Calculated properties

With ωB97M-V/SMD//B3LYP-D4 with no outer waters, we obtain for aqueous [LaF3(OH)(H2O)3]⁻ (distorted capped trigonal prismatic, singlet) an intrinsic atomic orbital charge on La of 1.72 e, a mean intrinsic atomic orbital charge per F ligand of -0.70 e, a mean intrinsic atomic orbital charge per water ligand of -0.01 e, an intrinsic atomic orbital charge on the hydroxide ligand of -0.60 e and an intrinsic atomic orbital charge on the most positive H of 0.410 e. With transition-state theory on ωB97M-V//r2SCAN+rVV10, we obtain for GeH4 adsorbed on Ge(100)-(2×1), with one H on each dimer atom (1.28 nm² cell) (remark: not checked against measurements) a log10 of the rate constant of molecular desorption in s⁻¹ (150 °C) of 12.0, a log10 of the rate constant of molecular desorption in s⁻¹ (250 °C) of 12.4, a log10 of the rate constant of molecular desorption in s⁻¹ (350 °C) of 12.6 and a log10 of the rate constant of molecular desorption in s⁻¹ (450 °C) of 12.8.